Calculated properties

[BEEF-vdW on rev-vdW-DF2 geometries] clean wurtzite ZnO(10-10), ordered monolayer of the phosphonic acid C2H7O3P (R-PO(OH)2 → RPO3H* + H*, R = ethyl, H* on a surface anion), grafting density 2.39 molecules/nm², 2 per simulation cell (remark: this kind of calculation missed its lab check; such changes were mostly too negative; protons moved, so the layer isn't quite the equation's product): Φ_coated − Φ_uncoated (step in E_vac at zero band bending) = -0.06 eV